Simulation summary

Task: estimate the DD-PBE0 on HSE06 geometries result for a pair made of a Ba substitutional on Hf and a W substitutional on Hf in monoclinic HfO2 (charge -2, spin 1, about C1 symmetry, nucleus: O with 2 Hf at 2.05 to 2.07 Å and 1 W at 2.08 Å, 2.08 Å from the atom with the most spin).
Answer: isotropic hyperfine interaction with the oxygen-17 nucleus 2.65 MHz, ¹⁷O dipolar hyperfine coupling T (A∥ = a_iso + 2T) 2.21 MHz, C_Q(¹⁷O) -3.15 MHz and Voronoi spin population of the atom 0.071 electrons

Q: What does r²SCAN+rVV10 give for the reaction Si-O + H2 → Si-H + H-O of one molecule with one Si-O bond in amorphous-phase La2Si2O7 (at one 1.64 Å bond picked for a low product, with the attacked Si bonded to 4 O, and the leaving O to 1 Si and 2 La at angles of 96° and 108° to the bond, at the transition state) (remark: a learned potential made the glass; other bonds change too; the highest of 3 saddles; a higher saddle may lie on the way)?
A: The Bader charge on the attacked Si atom is 3.20 e, the net Bader charge on the departing O is -1.45 e, the net Bader charge on the reacting molecule's attacking H is -0.53 e and the net atomic charge of the transferred H from Bader analysis is 0.46 e.

Q: What does HSE06 give for C interstitial near the nitrided SiO2/4H-SiC interface on the polar faces (1.2 Å into the amorphous SiO2 from interface 1, the Si face, (0001), of 4H-SiC against nitrided SiO2, bonded to 1 C + 1 H at charge +2, bonded to 1 C + 1 H + 2 Si at charge -2) (remark: one site in one model; the defect moves or rebonds away from this site; this method missed its lab check)?
A: The ε(0/-2) − E_VBM, a-SiO2 is 5.67 eV and the E_CBM(a-SiO2) − ε(0/-2) is 1.80 eV.

Q: What does DD-PBE0 on HSE06 geometries give for a pair made of a Mg substitutional on Si and an interstitial F atom in 4H-SiC (4H polytype, quasi-cubic silicon site, 0 charge state, spin-1/2, approximately Cs symmetry)?
A: The sum of C atomic spin populations is 0.90 electrons, the sum of F atomic spin populations is 0.02 electrons, the sum of Mg atomic spin populations is 0.04 electrons and the sum of Si atomic spin populations is 0.04 electrons.

Task: estimate the rev-vdW-DF2//r²SCAN+rVV10 result for the etch step (*N)2Si(OH)2 + H3PO4(g) → (*N)Si(OH)2(OPO(OH)2)···*NH (H3PO4 adding across the Si-N back bond; once the site has reacted with 1 H2O; the site also has a dative bond to *NH2) on beta-Si3N4 (0001) surface bearing 6.0 NH2 and 6.0 NH per nm² (lateral cell area of 1.50 nm²) (remark: not checked against measurements; other bonds change too).
Answer: reaction energy ΔE = E(product) − E(separated reactants), most favorable site found -1.91 eV

Task: estimate the r2SCAN result for a Ga atom (bonded to 4 O; 2.90 Å from the defect) at an O vacancy holding two H (charge 0; as two H on metals; the missing O was bonded to 3 Ga; nearest metals Ga at 1.9 Å, Ga at 2.3 Å, Ga at 2.4 Å, Ga at 2.9 Å and Ga at 3.0 Å) in amorphous In-Ga mixed oxide with a molar In-to-Ga ratio of 1:2 (remark: not checked against measurements; a learned potential made the glass; with the core hole its sign may differ).
Answer: initial-state Ga 1s core-level binding energy shift relative to the Ga average in the defect-free film -0.15 eV and defect-induced initial-state shift in the Ga 1s binding energy of the same atom -0.07 eV

Q: What does harmonic transition-state theory on RPBE//rev-vdW-DF2 give for the reaction Hf(N(CH3)2)(NH3)(Cp)* → Hf(NH3)(Cp)* + N(CH3)2* on Hf/N-terminated HfN(100)?
A: The decadic logarithm of the forward rate coefficient in s⁻¹ at 200 °C is 4.7, the decadic logarithm of the forward rate coefficient in s⁻¹ at 300 °C is 6.4, the decadic logarithm of the forward rate coefficient in s⁻¹ at 400 °C is 7.6 and the common logarithm of the rate constant of the back reaction in s⁻¹ per site, at 300 °C and unit coverages is 3.7.

Task: estimate the transition-state theory on r²SCAN+rVV10 result for the reaction O-ZnEt* + H2O → O-Zn(OH)* + C2H6 (co-reactant's ligand exchange; following O-H* + ZnEt2 → O-ZnEt* + C2H6; the grafted Zn is bonded to one O and two OH of the surface) on hydroxylated α-phase Al2O3(0001) at 15.3 bridging OH per nm² (periodic cell with a 1.37 nm² cross section) (remark: this method missed its lab check on barriers; the reference surface relaxed to a lower form).
Answer: log10 of the first-order rate constant in s⁻¹ for barrier crossing from the adsorbed state at 300 °C 2.0 and log10 of the first-order rate constant in s⁻¹ for barrier crossing from the adsorbed state at 400 °C 3.6

Task: estimate the rev-vdW-DF2 result for the reaction CF3C(O)CC(CF3)O* → CF2C(O)CC(CF3)O* + F* on Rh(100).
Answer: transition-state C–F bond length for the bond being broken 1.89 Å, modulus of the imaginary harmonic frequency of the transition structure on a rigid slab 389 1/cm, net adsorbate charge at the transition state from Bader analysis -1.43 e and ZPVE correction to the forward barrier height -0.06 eV

Task: estimate the HSE06-D3(BJ)//r²SCAN+rVV10 result for the etch step NF3(g) → 2 F (each on 1 Ti) + NF (on 1 O), with the surface's Ti-O and Ti-O parted (NF3 breaking its N-F bond) on bare anatase TiO2(001) (lateral cell area of 1.28 nm²) (remark: not checked against measurements; the surface is metastable, as it has a lower form).
Answer: E(TS) − E(adsorbed state) 0.57 eV, TS energy relative to separated reactants 0.28 eV, reverse activation energy 5.30 eV and overall barrier (largest rise from any state to a later one) 0.57 eV

Task: estimate the RPBE//r²SCAN+rVV10 result for the reaction Si* + 4 Hhfac(g) → Si vacancy holding 4 H + Si(hfac)4(g) at a top Si atom (originally bonded to 4 O) on amorphous SiO2 with 1.4 free OH per nm² (1.45 nm² cell) (remark: r2SCAN+rVV10 missed its lab check on which materials etch; a state may be metastable; another Si also takes a fifth neighbour, which the equation doesn't show; one patch of a glass that a learned potential made; the site is in a strained three-membered ring; the surface is metastable, as it has a lower form).
Answer: total reaction energy per atom removed 1.09 eV

Task: estimate the r²SCAN with HSE06 band edges result for an As substitutional on Zn in ordered Mg0.25Zn0.75Se [P-43m, no. 215] (ordered alloy).
Answer: no-phonon line energy for hole trapping by the defect in charge state 0 1.75 eV, relaxation energy for hole capture in charge state 0 0.88 eV, mean phonon energy ħω for hole capture at q = 0 15 meV, lower-bound Huang-Rhys factor for capture of a hole by the defect with charge 0 57.9, classical activation energy for non-radiative capture of a hole by the defect with charge 0 0.21 eV and FWHM at 300 K of the luminescence from hole capture by a centre of charge 0 0.51 eV

Task: estimate the HSE06 result for Ga on Zr's site next to N on O's site in monoclinic ZrO2 [P21/c] (charge -1, spin 1/2, on the O site with 3 Zr at a mean 2.09 Å, about C1 symmetry, nucleus: Zr with 6 O at 2.05 to 2.30 Å and 1 N at 2.21 Å, 2.21 Å from the atom with the most spin) (remark: this charge is never the stable one).
Answer: ⁹¹Zr nuclear quadrupole coupling constant (NQCC) -24.8 MHz, EFG asymmetry parameter η 0.70, Voronoi spin population of the atom -0.008 electrons, site-projected net spin of s character (PAW sphere) -0.003 electrons, d-projected spin magnetization within the atom's PAW sphere -0.009 electrons and f-orbital spin population in the atom's PAW sphere 0.001 electrons

Q: What does binary-encounter-Bethe (BEB) theory on G0W0 levels//ωB97X-D3(BJ) give for gaseous SiMe3Br (name: bromotrimethylsilane) (remark: not checked against measurements)?
A: The energy of the electron-impact ionisation cross-section maximum is 66 eV.

Q: What does RPBE//rev-vdW-DF2 give for the reaction Ni(tmeda)Cl* + Al(CH3)3Cl* → Ni(tmeda)(CH3)Cl* + Al(CH3)2Cl* on Al/Ni-terminated NiAl(110) (tmeda: tetramethylethylenediamine) (remark: a lower minimum lies just before the saddle; only an estimate, as no saddle converged; further bonds break past the saddle)?
A: The activation barrier with respect to the separately adsorbed reactants is 1.54 eV.

Task: estimate the ωB97X-D3(BJ) result for the TS of the protolysis RuOF4(g) + HI(g) → RuOF3I(g) + HF(g) (along the singlet reaction coordinate).
Answer: distance between the H and F atoms of the bond being made 1.52 Å and Mayer's bond order for the nascent hydrogen-fluorine bond 0.13

Q: What does rev-vdW-DF2 give for the reaction SiCl* → Cl* + Si* on Si-terminated tetragonal WSi2(112) precovered with 12.1 O per nm² (simulation cell of 1.24 nm² in the surface plane) (remark: this method missed its lab check on clean surfaces' barriers; the surface itself rearranges; the layer rearranges into a higher form than its reference, and a lower one may exist; the barrier may be far too high, as the path may not begin at the reactant's lowest pose; the saddle has no imaginary mode on a rigid slab; may include a further rebuilding of the surface; the products may have a lower form, or attract)?
A: The reverse barrier height, E_b,rev, from products at infinite separation on the surface is 0.82 eV.

Q: What does binary-encounter-Bethe (BEB) theory on G0W0 levels//ωB97X-D3(BJ) give for gaseous La(NEtMe)2(OH) (name: bis(ethylmethylamido)(hydroxo)lanthanum) (remark: not checked against measurements)?
A: The total ionisation cross section σ_ion for 8 eV electrons is 0.260 Å², the total ionisation cross section σ_ion for 10 eV electrons is 1.30 Å², the total ionisation cross section σ_ion for 12 eV electrons is 2.90 Å², the total ionisation cross section σ_ion for 15 eV electrons is 6.41 Å², the total ionisation cross section σ_ion for 20 eV electrons is 13.4 Å² and the total ionisation cross section σ_ion for 30 eV electrons is 23.2 Å².

Task: estimate the r2SCAN result for N diffusion along the coincidence interface of Mo(110) with bcc Ta(110) (domain matching at 9:8 surface unit cells, 19.5° twist, Ta carrying strains of 1.1% and 1.1%) (remark: this method missed its lab check; an idealized interface; metastable, as the host can rebuild around the defect; the defect probably lies lower away from the interface; an atom of the conductor has entered the other material).
Answer: energy of N in the interstitial position above its ground-state configuration there 0.00 eV

Q: What does r2SCAN give for a Zn atom (bonded to 4 O; 2.75 Å from the defect) (the higher in shift of 2 such) at interstitial H (charge -1; as a hydroxyl; nearest metals Zn at 2.4 Å, Zn at 2.4 Å, Zn at 2.7 Å, Zn at 2.8 Å and Zn at 2.9 Å) in amorphous In-Zn mixed oxide with a molar In-to-Zn ratio of 1:3 (remark: not checked against measurements; a learned potential made the glass; it may ionize in a larger cell; metals trap two of the electrons, and in HSE06 such forms are almost never as stable as charge +1; includes a lasting rearrangement of the glass; without the cell's charged background, about 0.2 eV higher per unit of positive charge; with the core hole its sign may differ)?
A: The initial-state Zn 1s core-level binding energy shift relative to the Zn average in the defect-free film is -0.06 eV and the defect-induced initial-state shift in the Zn 1s binding energy of the same atom is 0.03 eV.

Q: What does PBE0-D3(BJ)/SMD//B3LYP-D4 give for aqueous-phase Mo–N bond scission by F⁻ in the model cluster MoO2(OH)-NHMoO2OH for the oxidised surface of molybdenum nitride (3 additional explicit water molecules, 1 M etchant, pathway in which the metal first binds the incoming group) (remark: this method missed its lab check; includes the metal's uptake of water; the metal may hold too few waters; forms with a further bridge, which can be much lower, were left out)?
A: The relative Gibbs energy of the pre-reactive complex (25 °C, separated reactants as zero) is -13.0 kJ mol⁻¹, the Gibbs energy of activation for TS1 measured from the separated reactants (Mo-F formation and H transfer, 25 °C) is -9.3 kJ mol⁻¹, the relative Gibbs energy ΔG of the intermediate (bond uncleaved, incoming non-water group bound to the metal, 25 °C, separated reactants as zero) is -43.4 kJ mol⁻¹, the G_rel(TS2) at 25 °C (Mo–N bond rupture, isolated reactants = 0) is -35.0 kJ mol⁻¹ and the Gibbs free energy of the product complex relative to the separated reactants at 25 °C is -76.8 kJ mol⁻¹.

Task: estimate the HSE06 on r²SCAN+rVV10 geometries result for charge-compensated La/Sc co-doped polar orthorhombic ZrO2 (Pca2_1) with La on 3.12% and Sc on 3.12% of cation sites and vacancies on 1.56% of O sites (zero stress, single Zr30LaScO63 SQS, homogeneous polarization switching via Pbcm, O ions crossing the cation planes).
Answer: calculated bandgap energy (at the transition state) 4.77 eV

Q: What does optB88-vdW on rev-vdW-DF2 geometries give for an ordered monolayer of the amine C18H39N (R-NH2 → RNH2*, R = octadecyl) on clean Re(0001) (5.08 molecules per square nanometre, with 1 in the computational cell) (remark: this kind of calculation missed its lab check; such changes were mostly too negative; noisy by about 0.05 eV)?
A: The Φ_coated − Φ_uncoated is -3.08 eV.

Task: estimate the HSE06 result for a pair made of a La substitutional on Zr and a Ti substitutional on Hf in ordered Hf0.5Zr0.5O2 [Pc, no. 7] (polar orthorhombic phase, Hf and Zr in alternate (001) planes, charge -2, spin 1/2, about C1 symmetry, nucleus: O with 1 Ti at 2.10 Å, 2 Zr at 2.13 to 2.26 Å and 1 Hf at 2.21 Å, 2.1 Å from the atom with the most spin).
Answer: ¹⁷O principal hyperfine coupling constant (smallest in magnitude) -0.52 MHz, oxygen-17 hyperfine interaction tensor eigenvalue with the middle absolute value 3.94 MHz, principal component of A(¹⁷O) with the largest absolute value 4.81 MHz and core spin-polarisation contribution to A_iso(¹⁷O) 0.21 MHz